Calculated properties

- Ti5AuIn4 (space group P4/mmm, #123), neutral hydrogen interstitial (H_i), supercell size: 40 atoms, reference: pure elements: optB88-vdW (remark: doubtful: it includes the strain energy of another functional's geometry) ΔE_f 0.1 eV
- HfZr4Zn3 (space group P4/mmm), Nb substituting for Zr (next to 4 Hf, 4 Zn and 4 Zr), 1 in 16: N12 (remark: doubtful: it includes the strain energy of another functional's geometry) substitution energy E_sub 0.6 eV
- HfTiSi (space group Pnma, #62): MGGAC average DOS within approximately ±0.4 eV of the Fermi level 0.781 states/eV per atom
- CuFeCo4Se8 (space group I-4m2), neutral Se vacancy (next to 3 Co and 1 Cu), 28-atom cell: r2SCAN (remark: not the ground state) average DOS within approximately ±0.4 eV of the Fermi level 0.395 states/eV per atom, maximum site-projected spin moment 3.194 μB
- germanium disulfide (space group I-42d, #122), substitutional beryllium on the germanium site (Be_Ge), 1-in-10 replacement: PBEsol calculated maximum bandgap in the neighbourhood of the Fermi energy 1.919 eV, calculated E_gap (HOMO-LUMO) 0.000 eV; vs lab value: undoped GeS2 (phase not stated): band gap = 3.4 eV
- Hf2Ru (space group P4/mmm, #123), (110) face, slab thickness = 9.1 Å: vdW-DF3-opt1 average DOS within approximately ±0.2 eV of the Fermi level 0.746 states/eV per atom
- ordered Cd0.5Hg0.5Te (space group P3m1, #156), (11-20) face, slab thickness = 6.9 Å: r²SCAN+rVV10 (remark: doubtful: it includes the strain energy of another functional's geometry) surface energy γ 0.3 J/m²
- W2CoNi (space group C2/m, #12), (010) face, slab thickness = 8.3 Å: HSE06 calculated band gap 0.0 eV
- TaWMo2N4 (space group C2, #5): r2SCAN lattice parameter a 5.734 Å, b-axis length 9.955 Å, lattice parameter c 2.885 Å
- Ti3Al2 (space group C2/m, #12): PBEsol average DOS within approximately ±0.4 eV of the Fermi level 0.946 states/eV per atom, spin polarization around the Fermi energy -0.33 %, maximum site-projected spin moment 0.365 μB
- PdNiCu2 (space group R-3m, #166): SevenNet-l3i5 (machine-learned potential) atomic volume 13 A^3/atom
- ordered Ta0.25Nb0.75Co2Ga (space group Pm-3m, #221): WC net magnetic moment μ 0.5 Bohr magnetons per atom